Computed values

formula	system	theory	remark	result
cyclo[C(CH₃)(SiCl₃)CHCHCHCH] on the Si-terminated ZrSi₂ (021) facet (axis convention c < a < b)	-	r2SCAN+rVV10//rev-vdW-DF2	the same calculation in rev-vdW-DF2 missed its lab check	binding energy to the surface (negative if bound) -1.25 eV; formation energy relative to CH₄(g), SiH₄(g), HCl(g) and H₂(g) 3.52 eV
O₃ on PF₃-precovered Ir(111) (2.9 PF₃/nm²)	surface cell area 1.03 nm²	RPBE//rev-vdW-DF2	the same calculation in rev-vdW-DF2 missed its lab check on clean surfaces; a stray imaginary mode, so a lower structure may lie near; an adsorbed state may be short-lived; it may split as it lands	binding energy to the surface (negative if bound) -1.59 eV; adsorption energy difference from the bare surface (positive if weaker) 0.16 eV
N₂O adsorbed on Ru(0001) precovered with 3.1 Me-amd per nm²	1.59 nm² cell, Me-amd: N,N'-dimethylacetamidinate	r2SCAN+rVV10//rev-vdW-DF2	the same calculation in rev-vdW-DF2 missed its lab check on clean surfaces	binding energy to the surface (negative if bound) -1.50 eV
trisilylamine adsorbed on clean GaN(10-10)	intact molecule, surface coverage 1.01 nm^-2	ωB97M-V//r2SCAN+rVV10	not checked against measurements; at best metastable, as a reacted form is lower in r2SCAN+rVV10	ΔE_ads (negative means binding) -1.16 eV
WCl₅ adsorbed on low-cristobalite SiO₂(101) with a surface Si–CH₃ density of 4.9 nm⁻²	intact molecule, surface coverage 0.61 nm^-2	r2SCAN+rVV10	not checked against measurements; at best metastable, as a reacted form is lower in r2SCAN+rVV10	ΔE_ads (negative means binding) -0.38 eV
CH₃CH₂OH/Pt(111) adsorption system	-	r2SCAN+rVV10//rev-vdW-DF2	the same calculation in rev-vdW-DF2 missed its lab check	binding energy to the surface (negative if bound) -0.87 eV; ΔEf (vs. CH₄(g), H₂O(g), H₂(g)) 0.97 eV
aniline adsorbed on hydroxylated α-Al2O3(1-102), with 4.1 terminal OH and 4.1 bridging OH per nm²	intact molecule, surface coverage 0.82 nm^-2	rev-vdW-DF2//r2SCAN+rVV10	not checked against measurements	ΔE_ads (negative means binding) -1.81 eV
Ni(CH₂CHCH₂)₂/NiAl(110) adsorption system (Al/Ni-terminated, 12.8 Al/nm² preadsorbed)	surface cell area 0.94 nm²	r2SCAN+rVV10//rev-vdW-DF2	the same calculation in rev-vdW-DF2 missed its lab check on clean surfaces; the surface itself rearranges	binding energy to the surface (negative if bound) -2.05 eV
dicobalt hexacarbonyl tert-butylacetylene adsorbed on bare Al(111)	coverage 0.91 per nm², intact	vdW-DF2	the same calculation in r2SCAN+rVV10 missed its lab check; at best metastable, as a reacted form is lower in r2SCAN+rVV10	ΔE_ads (negative means binding) -0.78 eV
Si₂H₆ adsorbed on Cl-precovered (9.9 nm⁻²) Si-terminated CoSi₂(111)	surface cell area 1.12 nm²	optB88-vdW//rev-vdW-DF2	the same calculation in rev-vdW-DF2 missed its lab check on clean surfaces; the surface itself rearranges; the layer has a lower arrangement that the search missed; may include a further rebuilding of the surface	binding energy to the surface (negative if bound) -0.38 eV; adsorption energy difference from the bare surface (positive if weaker) 0.04 eV
NiCl2 adsorbed on Si-terminated NiSi2(111) precovered with 3.5 N(CH3)2 per nm²	1.15 nm² cell	optB88-vdW//rev-vdW-DF2	the same calculation in rev-vdW-DF2 missed its lab check on clean surfaces; it may split as it lands	binding energy to the surface (negative if bound) -2.86 eV; adsorption energy difference from the bare surface (positive if weaker) 0.32 eV
HNMe2 adsorbed on 4H-SiC(000-1), with one H on each top C atom	coverage 1.02 per nm², intact	rev-vdW-DF2//r2SCAN+rVV10	not checked against measurements	ΔE_ads (negative means binding) -0.29 eV
HMe-amd adsorbed on Al/Cu-terminated θ-CuAl2(101)	HMe-amd: N,N'-dimethylacetamidine	RPBE//rev-vdW-DF2	the same calculation in rev-vdW-DF2 missed its lab check	binding energy to the surface (negative if bound) -0.50 eV; ΔEf (vs. CH₄(g), NH₃(g), H₂(g)) 4.82 eV
PH₃ on Cl- and NH-terminated β-Si₃N₄(0001) (6.0 and 6.0 per nm², respectively)	intact molecule, surface coverage 0.67 nm^-2	rev-vdW-DF2//r2SCAN+rVV10	not checked against measurements	ΔE_ads (negative means binding) -0.15 eV
RhCl(PF₃)₂* on Zn-precovered Rh(111), 15.9 Zn nm⁻²	surface cell area 1.57 nm²	rev-vdW-DF2	this method missed its lab check on clean surfaces; it may split as it lands	binding energy to the surface (negative if bound) -2.61 eV; adsorption energy difference from the bare surface (positive if weaker) 0.72 eV
Hf(NMe2)4 adsorbed on hydroxylated monoclinic ZrO2(-111), with 2.3 terminal OH, 2.3 bridging OH and 2.3 H2O per nm²	coverage 0.75 per nm², intact	ωB97M-V//r2SCAN+rVV10	not checked against measurements; partly dissociated, with a bond stretched by over 18%; at best metastable, as a reacted form is lower in r2SCAN+rVV10; a bond of the surface opens	ΔE_ads (negative means binding) -2.06 eV
F/TaSi₂(10-12) (adatom, Si-terminated surface, preadsorbed SiCl at 2.6 nm⁻²)	surface cell area 1.53 nm²	r2SCAN+rVV10//rev-vdW-DF2	the same calculation in rev-vdW-DF2 missed its lab check on clean surfaces	binding energy to the surface (negative if bound) -4.98 eV; adsorption energy difference from the bare surface (positive if weaker) -0.05 eV
TaCl₅ on freestanding 1L-WS₂	intact molecule, surface coverage 0.72 nm^-2	ωB97M-V//r2SCAN+rVV10	not checked against measurements	ΔE_ads (negative means binding) -0.55 eV
SF₆/GaAs(110) adsorption system with a bare substrate	intact molecule, surface coverage 0.74 nm^-2	r2SCAN+rVV10	this method missed its lab check; at best metastable, as a reacted form is lower in r2SCAN+rVV10	ΔE_ads (negative means binding) -0.28 eV
HBr on AlN(10-10) capped by one F per surface Al and one H per surface N	intact molecule, surface coverage 1.08 nm^-2	RPBE-D3//r2SCAN+rVV10	not checked against measurements	ΔE_ads (negative means binding) -0.40 eV
MoCl5 adsorbed on fluorinated wurtzite ZnO(10-10), with 11.9 F per nm²	coverage 0.75 per nm², intact	RPBE-D3//r2SCAN+rVV10	not checked against measurements; partly dissociated, with a bond stretched by over 18%; the surface is metastable, as it has a lower form; at best metastable, as a reacted form is lower in r2SCAN+rVV10; a bond of the surface opens	ΔE_ads (negative means binding) -1.63 eV
H₂O adsorbed on silicon-terminated RhSi(011) with the MnP structure (lattice axes b < a < c) and a precoverage of 12.6 Si per nm²	surface cell area 1.58 nm²	RPBE//rev-vdW-DF2	the same calculation in rev-vdW-DF2 missed its lab check on clean surfaces; the surface itself rearranges; the layer rearranges into a higher form than its reference, and a lower one may exist; the search may have missed a lower arrangement of the layer	binding energy to the surface (negative if bound) 0.04 eV; adsorption energy difference from the bare surface (positive if weaker) 0.30 eV
SiF4 adsorbed on bare monoclinic HfO2(001)	coverage 0.95 per nm², intact	HSE06-D3//r2SCAN+rVV10	not checked against measurements; the surface is metastable, as it has a lower form; at best metastable, as a reacted form is lower in r2SCAN+rVV10; a bond of the surface opens	ΔE_ads (negative means binding) -2.51 eV
MeOH adsorbed on fluorinated bixbyite Y2O3(111), with 9.3 F per nm²	intact molecule, surface coverage 0.52 nm^-2	ωB97M-V//r2SCAN+rVV10	not checked against measurements; one of several forms of this termination	ΔE_ads (negative means binding) -0.94 eV
SiH₂Cl₂ adsorbed on Br-precovered (6.5 nm⁻²) Si-terminated NbSi₂(10-12)	surface cell area 1.53 nm²	optB88-vdW//rev-vdW-DF2	the same calculation in rev-vdW-DF2 missed its lab check on clean surfaces; the surface itself rearranges; an adsorbed state may be short-lived	binding energy to the surface (negative if bound) -0.46 eV
Cp2Ru on the clean GaP(110) surface	intact molecule, surface coverage 0.80 nm^-2	RPBE-D3//r2SCAN+rVV10	the same calculation in r2SCAN+rVV10 missed its lab check	ΔE_ads (negative means binding) -0.54 eV
B₂H₆/fluorinated rutile-SnO₂(110) (F_t 4.7 nm⁻², F_br 4.7 nm⁻²)	intact molecule, surface coverage 0.78 nm^-2	ωB97M-V//r2SCAN+rVV10	not checked against measurements; depends on the slab's thickness; at best metastable, as a reacted form is lower in r2SCAN+rVV10	ΔE_ads (negative means binding) -0.30 eV
CHF3 adsorbed on bare hexagonal La2O3(0001)	coverage 0.83 per nm², intact	RPBE-D3//r2SCAN+rVV10	not checked against measurements	ΔE_ads (negative means binding) -0.21 eV
Al(C2H5)3 adsorbed on Al-terminated Al3Ti(110) precovered with 2.9 CH3CH(CH3)O per nm²	1.4 nm² cell	optB88-vdW//rev-vdW-DF2	the same calculation in rev-vdW-DF2 missed its lab check on clean surfaces; an adsorbed state may be short-lived	binding energy to the surface (negative if bound) -1.26 eV
SiH(NMe2)3 adsorbed on Si(111), with one Cl on each top Si atom	intact molecule, surface coverage 0.87 nm^-2	HSE06-D3//r2SCAN+rVV10	not checked against measurements; the gap nearly closes, so it's sensitive to the cell and method	ΔE_ads (negative means binding) -0.51 eV
SiH₂Br₂/Mo₅Si₃(110) (Si-terminated)	-	RPBE//rev-vdW-DF2	the same calculation in rev-vdW-DF2 missed its lab check	binding energy to the surface (negative if bound) -0.48 eV; ΔEf (vs. HBr(g), SiH₄(g), H₂(g)) -1.86 eV
H2O adsorbed on Mo(110) precovered with 4.5 N(CH3)2 per nm²	1.12 nm² cell	optB88-vdW//rev-vdW-DF2	the same calculation in rev-vdW-DF2 missed its lab check on clean surfaces	binding energy to the surface (negative if bound) -0.30 eV